First-principles data

| formula | symmetry | case | theory | remark | result |
|---|---|---|---|---|---|
| BaNiRh2 | R3m, #160 | - | r2SCAN with spin–orbit coupling | - | MAE density -1.67 MJ/m³; magnetic anisotropy energy (MAE) -0.31 meV per magnetic atom |
| Cu8O7 | I-4m2, #119 | - | DFT (r2SCAN) | - | r.m.s. amplitude of thermal vibration of Cu along the c-axis at T = 298 K 0.089 Å; rms thermal displacement of Cu atoms normal to the c axis at 298 K 0.103 Å; r.m.s. amplitude of thermal vibration of O along the c-axis at T = 298 K 0.086 Å; rms thermal displacement of O atoms normal to the c axis at 298 K 0.109 Å |
| a-SiN1.333 | - | point defect V_N | hybrid DFT (HSE06) | this method missed its lab check in oxides; a learned potential made the glass; only 4 of 12 sites gave a value | SD of vertical charge transition level from E_VBM across defect sites (q: +2 → +1) 1.10 eV |
| YIrAl5 | P4/mmm | - | DFT (r2SCAN) | - | EFG tensor eigenvalue V_zz for Ir 6.23 ×10²¹ V/m²; asymmetry parameter of the electric field gradient at Ir 0.00; Ir quadrupolar coupling constant C_Q (absolute value) 123 MHz; max. NQR freq. (Ir) 61.5 MHz |
| GeSb2Te4(0001) [R-3m]/AgInSe2(101) [I-42d] junction | - | - | r2SCAN+rVV10 with HSE06 band edges | this method missed its lab check | conduction band offset ΔE_c (positive if lower in AgInSe2) 0.23 eV |
| LuAu4 | I4/m, #87 | - | DFT (r2SCAN) | - | Au quadrupolar coupling constant C_Q (absolute value) 101 MHz; max. NQR freq. (Au) 54.6 MHz |
| Sr4BiAsO | I4mm, #107 | - | HSE06 with spin–orbit coupling | - | Seebeck coefficient S_a of the undoped material at 600 K -32 μV K⁻¹; Seebeck coefficient S_a of the undoped material at 900 K -51 μV K⁻¹; thermoelectric power of the undoped crystal parallel to the c axis at 600 K -1032 μV K⁻¹; thermoelectric power of the undoped crystal parallel to the c axis at 900 K -702 μV K⁻¹ |
| Mg3In6Sn2 | P1, #1 | - | DFT (r2SCAN) | - | distance to the convex hull 102 meV per atom |
| C7H5ClO2Os | P21/c, #14 | - | r2SCAN+rVV10 | - | EFG tensor eigenvalue V_zz for Os 24.4 ×10²¹ V/m²; asymmetry parameter of the electric field gradient at Os 0.94; Os quadrupolar coupling constant C_Q (absolute value) 507 MHz; max. NQR freq. (Os) 289 MHz |
| MgTiCo2 | P4/mmm, #123 | - | r2SCAN with spin–orbit coupling | - | Co orbital magnetic moment (spin quantization axis along [1 −1 0]) 0.041 Bohr magnetons; μ_orb of Co (spins ∥ c) 0.043 Bohr magnetons |
| Y2PtSn2 | C2/m, #12 | - | DFT (r2SCAN) | - | EFG tensor eigenvalue V_zz for Pt -10.3 ×10²¹ V/m²; asymmetry parameter of the electric field gradient at Pt 0.94 |
| Mo2O4(PO4) | P212121, #19 | - | r2SCAN+U | - | elastic stiffness C13 10.7 GPa |
| Ti5CrFe4 | P4/mmm | - | r2SCAN with spin–orbit coupling | - | μ_orb of Cr (spins ∥ c) -0.009 Bohr magnetons; Cr orbital moment for magnetization along the a axis -0.009 Bohr magnetons |
| NiC2N4H2 | Pnnm, #58 | at 300 K | DFT (r2SCAN) | - | lattice thermal conductivity 8.8 W/m·K; lattice thermal conductivity κ_pure of isotopically pure material 8.9 W/m·K; lattice contribution to the thermal conductivity with 100 nm grains 6.6 W/m·K; lattice thermal diffusivity α_L 3.8 mm²/s; heat-capacity-weighted anharmonic linewidth (% of frequency) 1.8 |
| CsNaTiO3 | Cmcm, #63 | point defect Ti_Na, in the growth that favours it most | r2SCAN with HSE06 band edges | - | formation energy (E_F = E_g/2) -1.41 eV |
| Mn2CoAl | P4mm | - | DFT (r2SCAN) | - | bulk modulus of elasticity 92.3 GPa |